Relaxed structures from a DFT study of these cases:
- Si on Ga's site with added H near the interface of Al2O3 on Al0.25Ga0.75N(0001)
- Si on Ga's site near the interface of Al2O3 on Al0.25Ga0.75N(0001)

They can include metastable forms and reference structures, such as a clean host or a free molecule. Learned potentials proposed many of the starting structures, and made any amorphous part.

A periodic cell (Al71Ga55H5N75O79Si, charge +2), relaxed in HSE06:
286
Lattice="11.4785 0 0 -0.4415 11.47 0 -0.3357 -0.4538 23.5157" pbc="T T T"
N 3.491 0.891 0.026
N 5.576 3.185 0.062
N 2.531 4.005 0.132
N 10.95 4.799 0.129
N 7.839 5.499 0.085
N 0.803 10.097 0.076
N 0.356 1.69 0.216
N 8.724 2.406 0.171
N 4.711 6.294 0.221
N 6.918 8.597 0.199
N 6.535 0.169 0.333
N 1.735 7.085 0.295
N 10.039 7.849 0.343
N 3.945 9.332 0.263
N 9.115 10.928 0.341
Al 5.173 1.464 0.733
Ga 2.184 2.184 0.726
Ga 7.347 3.724 0.694
Ga 10.475 3.013 0.76
Ga 4.32 4.468 0.775
Ga 1.221 5.258 0.809
Ga 9.568 6.002 0.809
Ga 6.538 6.768 0.787
Ga 2.568 10.63 0.76
Ga 10.957 11.347 0.809
Al 8.282 0.726 0.887
Al 3.487 7.579 0.854
Ga 0.358 8.359 0.852
Ga 8.662 9.101 0.899
Al 5.663 9.841 0.864
N 5.17 1.402 2.686
N 2.151 2.178 2.711
N 10.513 2.981 2.724
N 7.397 3.736 2.708
N 4.313 4.498 2.744
N 3.398 7.566 2.748
N 2.553 10.676 2.73
N 8.241 0.693 2.772
N 1.235 5.309 2.773
N 9.609 6.019 2.775
N 6.523 6.804 2.755
N 0.396 8.316 2.803
N 8.72 9.1 2.825
N 5.659 9.896 2.758
N 10.948 11.382 2.761
Al 6.5 0.191 3.334
Al 3.442 0.94 3.333
Ga 5.637 3.201 3.32
Ga 2.547 3.982 3.342
Ga 10.068 7.814 3.349
Ga 3.868 9.374 3.341
Ga 0.365 1.71 3.351
Ga 8.733 2.485 3.354
Ga 10.946 4.757 3.38
Ga 7.832 5.51 3.359
Ga 4.752 6.29 3.352
Al 1.683 7.05 3.37
Ga 6.949 8.585 3.401
Ga 0.811 10.128 3.384
Ga 9.163 10.901 3.381
N 6.523 0.185 5.243
N 3.405 0.906 5.259
N 0.311 1.739 5.322
N 8.784 2.486 5.329
N 5.65 3.226 5.293
N 2.541 3.988 5.306
N 7.825 5.558 5.34
N 4.799 6.324 5.323
N 1.665 7.044 5.285
N 10.041 7.851 5.314
N 3.844 9.394 5.304
N 0.828 10.138 5.347
N 10.918 4.73 5.369
N 6.997 8.569 5.372
N 9.175 10.847 5.352
Ga -0.086 -0.064 5.941
Ga 8.285 0.688 5.908
Ga 5.178 1.436 5.887
Ga 2.1 2.201 5.936
Al 10.503 2.973 5.945
Ga 7.419 3.744 5.914
Ga 4.319 4.515 5.881
Ga 1.224 5.26 5.943
Ga 9.611 6.059 5.897
Al 6.533 6.812 5.91
Ga 3.434 7.591 5.903
Ga 0.349 8.342 5.875
Al 8.745 9.093 5.881
Ga 5.636 9.877 5.9
Al 2.558 10.64 5.91
N 5.169 1.446 7.846
N 4.266 4.506 7.83
N 6.545 6.807 7.814
N 8.861 9.028 7.824
N 2.566 10.6 7.82
N -0.051 -0.032 7.91
N 8.297 0.696 7.879
N 2.064 2.236 7.922
N 10.499 2.951 7.874
N 7.463 3.734 7.887
N 1.239 5.237 7.941
N 9.668 6.209 7.926
N 3.412 7.629 7.868
N 0.238 8.307 7.872
N 5.612 9.869 7.859
Al 8.754 2.451 8.448
Ga 5.622 3.243 8.414
Ga 4.751 6.3 8.41
Si 10.088 7.881 8.365
Ga 6.971 8.606 8.429
Ga 6.505 0.194 8.494
Ga 3.399 0.927 8.5
Al 0.343 1.708 8.531
Al 2.573 3.974 8.477
Ga 10.908 4.759 8.511
Ga 7.86 5.552 8.485
Ga 1.669 7.053 8.496
Al 3.866 9.379 8.459
Ga 0.811 10.123 8.519
Ga 9.219 10.911 8.491
N 10.124 7.984 10.154
N 8.773 2.455 10.336
N 4.785 6.272 10.331
N 5.567 3.251 10.352
N 2.643 3.981 10.39
H 9.773 7.061 10.373
N 6.95 8.689 10.361
N 3.861 9.408 10.355
N 9.22 10.906 10.434
N 6.458 0.201 10.456
N 3.361 0.886 10.469
N 0.32 1.656 10.487
N 10.864 4.659 10.505
N 7.829 5.503 10.453
N 1.693 7.024 10.464
N 0.865 10.045 10.478
Ga 7.34 3.631 10.882
Ga 1.248 5.199 10.909
Ga 5.106 1.494 11.028
Al 10.469 2.839 11.042
Al 4.375 4.557 10.989
Ga 6.507 6.859 10.979
Ga 3.513 7.596 10.967
Ga 8.708 9.17 10.987
Al 5.59 9.905 10.988
Ga 8.266 0.681 11.06
Ga 2.094 2.227 11.078
Ga 0.406 8.284 11.14
Al 2.568 10.6 11.104
Ga -0.044 -0.195 11.183
Ga 9.413 5.413 11.497
H 8.316 0.679 12.596
O 7.328 3.372 12.726
O 4.737 4.754 12.748
O 1.141 4.988 12.72
O 6.638 7.339 12.727
O 9.137 8.838 12.74
O 5.344 9.9 12.725
O 4.724 2.017 12.833
O 3.905 7.478 12.76
O 10.357 3.019 12.853
O 2.595 10.759 12.894
O 1.864 2.429 12.986
O 0.222 7.832 12.989
O -0.23 10.692 12.967
O 8.971 6.01 13.117
Al 5.678 3.368 13.633
Al 8.181 7.622 13.595
Al 0.492 3.571 13.687
Al 5.347 8.293 13.706
Al 8.693 2.838 13.804
Al 4.012 6.043 13.794
Al 0.84 6.359 13.804
Al 4.164 10.726 13.841
Al 10.596 9.168 13.948
Al 3.313 2.146 13.99
Al 1.145 11.125 14.19
O 8.697 1.241 14.604
O -0.36 5.314 14.593
O 2.428 6.168 14.632
O 6.994 8.55 14.75
O 5.55 0.397 14.81
O 4.173 3.497 14.849
Al 9.34 5.673 14.923
O 5.132 6.775 14.902
O 4.268 9.298 14.87
O 3.108 0.652 14.974
O 6.744 2.889 15.045
O 9.604 7.583 14.975
O 0.446 0.768 15.06
O 9.036 3.921 15.099
O 0.73 9.598 15.097
O 9.467 10.176 15.064
Al 10.173 0.427 15.262
Al 7.06 1.048 15.435
O 0.869 3.329 15.402
O 7.529 5.83 15.577
Al 8.023 9.532 15.85
Al 6.522 7.229 16.027
Al 7.492 4.107 16.218
Al -0.074 4.728 16.343
Al 4.531 0.744 16.362
Al 2.384 6.357 16.41
O 7.289 10.999 16.412
Al 0.561 1.912 16.564
Al 4.344 3.843 16.599
Al 4.046 9.031 16.567
O 2.53 8.106 16.712
O 10.316 1.288 16.767
O 9.776 5.685 16.814
O 0.753 6.173 16.812
Al 0.988 9.085 16.769
O 6.174 1.331 17.022
Al 9.656 7.466 16.952
O 7.997 8.16 16.977
O 3.82 2.245 17.137
O 5.928 4.379 17.235
O 5.318 7.936 17.226
O 3.266 5.104 17.278
O 10.796 8.79 17.302
O 3.967 10.659 17.303
O -0.183 3.408 17.558
O 8.503 3.704 17.688
Al 7.175 0.284 17.938
O 1.519 1.314 17.994
Al 9.625 2.382 17.957
O 1.557 9.792 18.354
O 8.501 1.102 18.647
Al 9.082 5.235 18.584
Al 3.27 2.227 18.822
O 9.726 7.089 18.854
Al 5.066 7.581 18.955
Al 10.293 9.238 18.983
Al 1.531 -0.091 19.103
Al 5.885 4.538 19.063
O 5.909 10.708 19.094
O 2.11 3.587 19.22
O 8.689 10.018 19.227
Al 4.091 10.567 19.229
O -0.628 10.938 19.192
Al 2.923 5.219 19.256
O 4.645 5.914 19.294
O 1.675 6.56 19.346
O 3.738 8.73 19.26
Al 0.283 3.362 19.351
O 3.398 0.518 19.476
O 10.56 2.065 19.485
O 4.786 3.186 19.535
O 10.649 4.838 19.505
Al 1.939 8.363 19.53
Al 9.848 0.4 19.582
O 7.522 5.117 19.583
Al -0.188 6.572 19.709
Al 7.112 9.607 19.741
O 6.488 8.019 19.818
O 0.109 8.425 19.957
O 1.587 -0.354 21.024
O 6.708 2.003 21.241
O 0.546 3.528 21.23
O 3.04 5.042 21.181
O 3.981 10.524 21.198
O 9.286 0.532 21.304
O 2.041 8.579 21.35
O 3.403 2.2 21.438
Al 5.219 2.854 21.424
O 5.783 4.678 21.431
O 8.928 3.77 21.49
Al 7.581 5.044 21.521
O 10.803 6.287 21.468
O 7.234 9.673 21.51
Al 3.181 0.372 21.554
O 8.01 6.841 21.619
O 4.816 7.554 21.607
O 10.023 9.198 21.64
Al 0.473 9.518 21.638
Al 10.588 4.463 21.723
Al 8.325 2.042 21.786
Al 2.239 3.555 21.759
Al 6.617 7.991 21.763
Al 4.462 5.81 21.866
Al 3.662 8.917 21.908
Al 9.62 7.461 22.028
Al 8.745 10.396 22.034
H 0.011 1.218 22.712
H 6.228 -0.305 22.824
H 1.372 6.654 22.791

A periodic cell (Al71Ga55H5N75O79Si, charge +2), relaxed in HSE06:
286
Lattice="11.4785 0 0 -0.4415 11.47 0 -0.3357 -0.4538 23.5157" pbc="T T T"
N 3.483 0.883 0.013
N 5.566 3.175 0.061
N 2.52 3.996 0.116
N 10.939 4.793 0.108
N 7.828 5.491 0.081
N 0.79 10.091 0.095
N 0.342 1.669 0.244
N 8.707 2.399 0.152
N 4.699 6.285 0.214
N 6.902 8.582 0.189
N 6.516 0.155 0.318
N 1.728 7.068 0.279
N 10.028 7.832 0.325
N 3.936 9.321 0.255
N 9.107 10.918 0.36
Al 5.161 1.457 0.723
Ga 2.187 2.179 0.7
Ga 10.452 3.015 0.729
Ga 7.331 3.717 0.682
Ga 2.57 10.622 0.739
Ga 4.309 4.459 0.763
Ga 1.209 5.243 0.795
Ga 9.556 5.988 0.795
Ga 6.523 6.754 0.779
Al 3.476 7.566 0.845
Ga 0.345 8.328 0.823
Ga 10.944 11.326 0.833
Al 8.254 0.725 0.86
Ga 8.644 9.068 0.872
Al 5.652 9.828 0.856
N 8.198 0.694 2.745
N 5.15 1.391 2.679
N 2.156 2.172 2.688
N 10.485 2.988 2.694
N 7.383 3.723 2.699
N 4.302 4.486 2.734
N 6.504 6.787 2.749
N 3.381 7.554 2.743
N 2.56 10.664 2.713
N 1.223 5.29 2.765
N 9.594 6.007 2.764
N 0.379 8.274 2.776
N 8.694 9.055 2.795
N 5.652 9.882 2.754
N 10.925 11.362 2.865
Al 6.468 0.181 3.333
Al 3.431 0.929 3.333
Ga 0.371 1.781 3.274
Ga 8.714 2.478 3.346
Ga 5.623 3.19 3.315
Ga 2.545 3.978 3.341
Ga 4.736 6.274 3.349
Ga 3.868 9.353 3.344
Ga 0.862 10.042 3.321
Ga 9.042 10.854 3.299
Ga 10.93 4.756 3.38
Ga 7.817 5.496 3.356
Al 1.671 7.025 3.373
Ga 10.052 7.793 3.351
Ga 6.928 8.558 3.404
Ga 11.339 -0.097 5.239
N 6.505 0.172 5.241
N 3.383 0.887 5.26
N 0.301 1.742 5.275
N 8.776 2.463 5.316
N 5.635 3.207 5.284
N 2.527 3.966 5.302
N 7.811 5.542 5.33
N 4.778 6.309 5.316
N 1.64 7.038 5.29
N 10.026 7.834 5.31
N 3.826 9.382 5.304
N 0.819 10.095 5.318
N 9.106 10.804 5.304
N 10.906 4.709 5.362
N 6.986 8.554 5.374
Ga 8.261 0.681 5.918
Ga 5.162 1.425 5.9
Ga 7.405 3.726 5.914
Ga 4.309 4.498 5.888
Ga 1.214 5.243 5.949
Ga 9.596 6.039 5.914
Al 6.513 6.795 5.907
Ga 3.416 7.576 5.913
Ga 0.312 8.309 5.933
Al 8.734 9.049 5.922
Ga 5.622 9.863 5.909
Al 2.541 10.625 5.926
Ga 2.091 2.184 5.95
Al 10.485 2.957 5.954
H 0.205 0.007 7.17
N 4.268 4.489 7.83
N 6.522 6.8 7.796
N 2.54 10.579 7.832
N 8.302 0.674 7.88
N 5.156 1.433 7.854
N 2.049 2.221 7.929
N 10.5 2.926 7.871
N 7.458 3.708 7.871
N 1.245 5.219 7.927
N 9.651 6.167 7.91
N 3.399 7.621 7.869
N 0.204 8.274 7.937
N 8.869 8.986 7.872
N 5.603 9.861 7.86
N -0.019 -0.041 8.152
Ga 5.628 3.232 8.441
Ga 4.74 6.29 8.417
Ga 6.955 8.587 8.448
Ga 6.497 0.184 8.511
Ga 3.389 0.913 8.527
Al 8.753 2.441 8.472
Al 2.578 3.964 8.487
Ga 10.911 4.745 8.521
Ga 7.83 5.535 8.476
Ga 1.665 7.026 8.52
Si 10.059 7.793 8.51
Al 3.862 9.367 8.474
Ga 9.184 10.867 8.53
Al 0.346 1.766 8.639
Ga 0.844 10.04 8.632
N 8.78 2.464 10.348
N 4.766 6.276 10.331
N 10.061 7.767 10.286
N 5.604 3.266 10.371
N 2.654 3.974 10.393
N 7.809 5.536 10.41
N 6.942 8.695 10.366
N 3.857 9.41 10.364
N 6.463 0.204 10.462
N 3.362 0.883 10.489
N 0.306 1.702 10.549
N 10.87 4.709 10.477
N 1.69 7.021 10.475
N 9.221 10.882 10.454
N 0.857 10.023 10.552
Ga 7.401 3.708 10.923
Ga 1.241 5.19 10.905
Ga 5.123 1.512 11.039
Al 4.387 4.557 10.995
Ga 6.496 6.859 10.971
Ga 3.498 7.595 10.98
Ga 8.738 9.111 10.987
Al 5.594 9.908 10.997
Ga 8.277 0.689 11.075
Ga 2.099 2.233 11.114
Al 10.447 2.942 11.08
Al 2.568 10.594 11.142
Ga -0.058 -0.178 11.225
Ga 9.53 6 11.162
Ga 0.346 8.239 11.153
H 8.323 0.682 12.611
O 7.334 3.36 12.745
O 1.162 4.983 12.721
O 6.616 7.357 12.719
O 5.332 9.912 12.73
O 4.732 2.023 12.844
O 4.746 4.762 12.751
O 3.889 7.48 12.771
O 9.115 8.915 12.774
O 10.394 2.985 12.886
O 2.596 10.777 12.922
O 1.879 2.43 13.012
O 9.026 6.115 12.979
O 0.226 7.846 13.015
O -0.238 10.724 13.003
Al 5.692 3.378 13.637
Al 8.174 7.644 13.561
Al 0.5 3.572 13.692
Al 5.335 8.299 13.704
Al 8.739 2.847 13.774
Al 4.007 6.041 13.801
Al 0.846 6.362 13.792
Al 4.169 10.74 13.853
Al 3.328 2.155 14.005
Al 10.587 9.18 13.964
Al 1.146 11.142 14.212
O 8.7 1.268 14.621
O -0.357 5.333 14.586
O 2.422 6.169 14.644
O 6.986 8.566 14.743
O 5.556 0.408 14.82
O 4.168 3.522 14.849
Al 9.345 5.7 14.797
O 5.121 6.786 14.907
O 4.261 9.307 14.874
O 3.114 0.666 14.996
O 9.614 7.598 14.969
O 0.452 0.78 15.091
O 6.721 2.908 15.074
O 9.034 3.957 15.057
O 0.738 9.614 15.111
O 9.473 10.189 15.095
Al 10.174 0.44 15.273
Al 7.06 1.08 15.445
O 0.849 3.345 15.415
O 7.535 5.857 15.508
Al 8.012 9.545 15.845
Al 6.524 7.24 16.007
Al 7.51 4.144 16.183
Al -0.113 4.74 16.337
Al 4.531 0.75 16.366
Al 2.365 6.349 16.418
O 7.284 11.012 16.418
Al 0.551 1.929 16.573
Al 4.353 3.856 16.594
Al 4.04 9.028 16.564
O 2.525 8.099 16.727
O 10.31 1.291 16.786
O 9.753 5.687 16.808
O 0.739 6.161 16.84
Al 0.99 9.088 16.772
Al 9.652 7.464 16.913
O 6.163 1.338 17.039
O 7.995 8.165 16.968
O 3.819 2.259 17.133
O 5.935 4.422 17.22
O 5.319 7.943 17.224
O 3.264 5.108 17.29
O 10.8 8.778 17.298
O 3.961 10.658 17.307
O -0.202 3.417 17.566
O 8.492 3.708 17.671
Al 7.167 0.287 17.941
O 1.516 1.336 18.016
Al 9.608 2.386 17.963
O 1.556 9.797 18.359
Al 9.078 5.243 18.564
O 8.487 1.105 18.663
Al 3.247 2.228 18.806
O 9.723 7.095 18.855
Al 5.063 7.584 18.947
Al 5.883 4.547 19.04
Al 10.283 9.225 18.967
Al 1.521 -0.09 19.104
O 5.903 10.708 19.099
O 2.103 3.592 19.231
Al 2.92 5.223 19.246
O 8.686 10.015 19.238
Al 4.085 10.565 19.22
O -0.635 10.932 19.183
Al 0.275 3.357 19.345
O 4.644 5.92 19.303
O 3.734 8.728 19.273
O 1.671 6.564 19.352
O 3.392 0.519 19.481
O 10.548 2.064 19.491
O 4.78 3.195 19.524
O 10.633 4.834 19.522
Al 1.933 8.366 19.529
Al 9.844 0.394 19.578
O 7.517 5.118 19.577
Al -0.192 6.573 19.697
Al 7.106 9.61 19.743
O 6.481 8.023 19.822
O 0.101 8.432 19.96
O 1.574 -0.351 21.028
O 6.693 1.99 21.232
O 0.535 3.517 21.228
O 3.03 5.044 21.178
O 3.977 10.523 21.198
O 9.285 0.525 21.309
O 3.401 2.201 21.433
Al 5.209 2.854 21.393
O 5.777 4.671 21.435
O 2.028 8.583 21.355
Al 3.179 0.372 21.533
O 8.914 3.764 21.482
Al 7.571 5.039 21.505
O 10.807 6.29 21.462
O 7.233 9.668 21.518
O 8.002 6.835 21.613
O 4.808 7.549 21.608
Al 0.46 9.517 21.629
Al 2.231 3.554 21.736
Al 10.576 4.464 21.687
O 10.02 9.197 21.656
Al 8.312 2.037 21.764
Al 6.607 7.984 21.751
Al 4.456 5.806 21.854
Al 3.657 8.912 21.895
Al 9.613 7.453 22.008
Al 8.743 10.392 22.038
H -0.009 1.165 22.74
H 6.195 -0.321 22.808
H 1.372 6.629 22.775

A periodic cell (Al71Ga55H5N75O79Si, charge +1, net moment 1 μB), relaxed in HSE06:
286
Lattice="11.4785 0 0 -0.4415 11.47 0 -0.3357 -0.4538 23.5157" pbc="T T T"
N 3.492 0.888 0.024
N 5.576 3.182 0.056
N 2.53 4.003 0.128
N 10.951 4.798 0.121
N 7.84 5.497 0.079
N 0.803 10.096 0.071
N 0.357 1.689 0.21
N 8.725 2.405 0.166
N 4.712 6.292 0.214
N 6.919 8.595 0.196
N 6.536 0.168 0.327
N 1.737 7.084 0.29
N 10.041 7.847 0.338
N 3.947 9.332 0.259
N 9.114 10.926 0.334
Al 5.174 1.462 0.731
Ga 2.185 2.182 0.725
Ga 7.348 3.723 0.692
Ga 10.477 3.012 0.756
Ga 4.32 4.468 0.772
Ga 1.221 5.257 0.805
Ga 9.57 6 0.805
Ga 6.538 6.766 0.785
Al 3.49 7.577 0.849
Ga 0.359 8.357 0.848
Ga 2.569 10.628 0.758
Ga 10.957 11.346 0.804
Al 8.283 0.724 0.883
Ga 8.664 9.099 0.897
Al 5.665 9.84 0.862
N 5.175 1.403 2.681
N 2.156 2.177 2.705
N 10.517 2.981 2.717
N 7.401 3.737 2.701
N 4.318 4.497 2.737
N 6.527 6.803 2.749
N 3.404 7.566 2.741
N 2.557 10.677 2.724
N 8.244 0.692 2.765
N 1.239 5.308 2.766
N 9.613 6.018 2.766
N 0.4 8.316 2.796
N 8.725 9.1 2.819
N 5.663 9.897 2.753
N 10.951 11.382 2.753
Al 6.505 0.191 3.334
Al 3.447 0.94 3.334
Ga 0.369 1.709 3.349
Ga 5.643 3.202 3.321
Ga 2.552 3.982 3.342
Ga 10.072 7.812 3.349
Ga 3.872 9.373 3.341
Ga 8.736 2.485 3.352
Ga 10.949 4.758 3.383
Ga 7.838 5.511 3.362
Ga 4.757 6.289 3.353
Al 1.689 7.049 3.365
Ga 6.953 8.584 3.4
Ga 0.815 10.129 3.382
Ga 9.167 10.901 3.38
N 6.529 0.186 5.238
N 3.414 0.909 5.256
N 0.319 1.739 5.314
N 8.788 2.486 5.317
N 5.659 3.228 5.288
N 2.55 3.987 5.3
N 7.836 5.561 5.335
N 4.808 6.324 5.319
N 1.675 7.044 5.273
N 10.048 7.852 5.306
N 3.851 9.395 5.298
N 0.836 10.142 5.338
N 9.181 10.85 5.343
N 10.924 4.731 5.363
N 7.002 8.569 5.364
Ga -0.08 -0.063 5.944
Ga 8.291 0.69 5.911
Ga 5.187 1.44 5.893
Ga 2.106 2.203 5.94
Al 10.507 2.971 5.943
Ga 7.43 3.747 5.921
Ga 4.327 4.514 5.887
Ga 1.232 5.261 5.944
Ga 9.621 6.063 5.916
Al 6.543 6.812 5.914
Ga 3.441 7.591 5.905
Ga 0.36 8.342 5.872
Al 8.751 9.095 5.878
Ga 5.642 9.879 5.901
Al 2.566 10.643 5.911
N 5.18 1.454 7.846
N 4.281 4.505 7.83
N 6.556 6.808 7.811
N 0.258 8.311 7.849
N 8.866 9.035 7.805
N 2.579 10.605 7.815
N -0.042 -0.033 7.907
N 8.302 0.698 7.876
N 2.07 2.239 7.92
N 10.501 2.938 7.854
N 7.478 3.738 7.882
N 1.256 5.238 7.923
N 9.685 6.219 7.933
N 3.421 7.632 7.864
N 5.62 9.871 7.854
Ga 5.643 3.249 8.432
Ga 4.762 6.303 8.413
Si 10.104 7.899 8.369
Ga 6.983 8.608 8.426
Ga 6.513 0.196 8.499
Ga 3.411 0.933 8.503
Al 0.345 1.711 8.538
Al 8.762 2.453 8.459
Al 2.584 3.978 8.482
Ga 10.926 4.742 8.523
Ga 7.876 5.557 8.516
Ga 1.674 7.052 8.495
Al 3.876 9.381 8.461
Ga 0.822 10.123 8.523
Ga 9.225 10.912 8.496
N 10.178 8.131 10.11
N 8.774 2.45 10.343
N 4.784 6.277 10.33
N 5.593 3.258 10.366
N 2.661 3.985 10.391
N 6.962 8.695 10.353
N 3.872 9.409 10.355
N 9.22 10.927 10.436
N 6.461 0.199 10.456
N 3.38 0.899 10.468
N 0.326 1.646 10.489
N 10.914 4.58 10.458
N 7.819 5.494 10.46
N 1.691 7.024 10.46
H 9.964 7.204 10.543
N 0.901 10.074 10.477
Ga 7.379 3.665 10.917
Ga 1.228 5.186 10.899
Ga 5.124 1.507 11.03
Al 10.47 2.853 11.042
Al 4.388 4.559 10.99
Ga 6.522 6.852 10.966
Ga 3.51 7.592 10.966
Ga 8.725 9.179 10.978
Al 5.602 9.903 10.988
Ga 8.269 0.691 11.067
Ga 2.096 2.233 11.068
Ga 0.428 8.314 11.137
Al 2.59 10.617 11.102
Ga -0.035 -0.191 11.174
Ga 9.497 5.671 11.487
H 8.302 0.643 12.602
O 7.322 3.323 12.749
O 1.145 4.979 12.722
O 6.599 7.372 12.706
O 9.128 8.811 12.739
O 5.335 9.904 12.726
O 4.724 2.013 12.842
O 4.738 4.753 12.754
O 3.878 7.475 12.766
O 10.376 2.984 12.869
O 2.596 10.773 12.896
O 1.866 2.42 12.983
O 0.242 7.862 13.001
O -0.234 10.686 12.963
O 8.788 5.921 13.21
Al 5.679 3.365 13.639
Al 8.153 7.591 13.577
Al 0.496 3.555 13.673
Al 5.327 8.289 13.697
Al 8.726 2.853 13.796
Al 3.994 6.037 13.795
Al 0.817 6.356 13.786
Al 4.162 10.727 13.837
Al 10.584 9.16 13.935
Al 3.312 2.145 13.987
Al 1.136 11.129 14.184
O 8.684 1.254 14.607
O -0.389 5.33 14.594
O 2.406 6.166 14.636
O 5.542 0.393 14.815
O 6.983 8.53 14.753
O 4.149 3.504 14.851
Al 9.296 5.659 14.933
O 5.117 6.77 14.905
O 4.256 9.297 14.868
O 3.098 0.66 14.985
O 0.435 0.775 15.05
O 9.596 7.585 14.99
O 6.699 2.893 15.082
O 9.023 3.898 15.141
O 0.733 9.615 15.108
O 9.462 10.179 15.05
Al 10.16 0.431 15.25
Al 7.049 1.059 15.432
O 0.852 3.332 15.398
O 7.504 5.814 15.67
Al 8.02 9.524 15.831
Al 6.507 7.227 16.034
Al 7.47 4.089 16.248
Al -0.097 4.723 16.332
Al 4.52 0.74 16.361
Al 2.365 6.345 16.41
O 7.286 10.994 16.398
Al 0.551 1.909 16.555
Al 4.336 3.837 16.598
Al 4.032 9.023 16.56
O 2.517 8.096 16.72
O 10.31 1.275 16.768
O 9.767 5.685 16.833
O 0.746 6.143 16.843
Al 0.985 9.092 16.77
Al 9.646 7.47 16.935
O 6.163 1.315 17.031
O 7.994 8.179 16.988
O 3.814 2.241 17.144
O 5.304 7.935 17.231
O 5.908 4.354 17.267
O 3.263 5.105 17.285
O 10.799 8.782 17.305
O 3.954 10.651 17.302
O -0.198 3.401 17.555
O 8.491 3.693 17.715
Al 7.175 0.266 17.926
O 1.506 1.311 17.993
Al 9.619 2.374 17.954
O 1.558 9.792 18.358
O 8.496 1.087 18.643
Al 9.075 5.235 18.58
Al 3.269 2.225 18.827
O 9.724 7.102 18.866
Al 5.059 7.576 18.956
Al 10.283 9.217 18.984
Al 1.522 -0.094 19.101
Al 5.877 4.532 19.08
O 5.903 10.695 19.087
O 2.105 3.583 19.22
Al 2.916 5.216 19.248
O 8.685 10.012 19.237
Al 4.085 10.562 19.22
O -0.634 10.924 19.193
Al 0.276 3.355 19.342
O 4.637 5.912 19.308
O 3.734 8.726 19.269
O 1.673 6.558 19.355
O 3.393 0.515 19.476
O 10.555 2.056 19.485
O 10.643 4.836 19.51
Al 1.936 8.362 19.531
Al 9.844 0.389 19.577
O 4.778 3.177 19.553
O 7.516 5.122 19.59
Al -0.19 6.569 19.704
Al 7.106 9.597 19.735
O 6.484 8.01 19.819
O 0.111 8.424 19.962
O 1.582 -0.354 21.023
O 6.706 1.998 21.243
O 0.541 3.52 21.226
O 3.033 5.037 21.181
O 3.979 10.524 21.195
O 9.282 0.528 21.301
O 3.395 2.194 21.441
Al 5.215 2.847 21.43
O 5.782 4.674 21.429
O 2.04 8.579 21.352
O 8.926 3.766 21.486
Al 7.58 5.043 21.52
O 10.805 6.285 21.466
O 7.227 9.67 21.506
Al 3.177 0.368 21.551
O 8.01 6.84 21.619
O 4.814 7.552 21.607
O 10.019 9.194 21.637
Al 0.47 9.516 21.633
Al 10.586 4.462 21.712
Al 8.325 2.039 21.782
Al 2.234 3.551 21.756
Al 6.615 7.988 21.762
Al 4.458 5.807 21.858
Al 3.662 8.917 21.904
Al 9.62 7.458 22.023
Al 8.74 10.392 22.027
H 0.014 1.218 22.706
H 6.228 -0.305 22.819
H 1.374 6.652 22.786
